Computed values

We ran HSE06 (relaxed in HSE06) + transition-state theory with r2SCAN prefactors on hydrogen interstitial defect in a-In-Zn-O, In/Zn = 2/1 (168-atom model no. 3) (remark: a learned potential made the glass; the activation energy is too high, to judge by measurements) and found that its log D_0 (base 10, D_0 in cm²/s) from the Arrhenius relation D = D_0 exp(-E_a/kT), q = +1, 100 to 400 °C is -1.7.
We ran HSE06 + transition-state theory with r2SCAN prefactors on O vacancy in amorphous In–Ga–O with a cation ratio In:Ga of 3:1 (180-atom model no. 2) (remark: a learned potential made the glass; not checked against measurements) and found that its log D_0 (base 10, D_0 in cm²/s) from the Arrhenius relation D = D_0 exp(-E_a/kT), q = +2, 100 to 400 °C is -0.5.